Computed values

We ran r2SCAN meta-GGA on Li3TbDy2Se6 in C2/m and found that its average volume per atom is 23.2 Å³ per atom.
When La5Sn3O in I4/mcm is calculated with r2SCAN meta-GGA, the principal EFG component Vzz at the O site is -0.23 ×10²¹ V/m², the η of the EFG at O is 0.00, the absolute value of eQV_zz/h at the oxygen nucleus is 0.140 MHz and the O NQR frequency ν_NQR (highest line) is 0.042 MHz.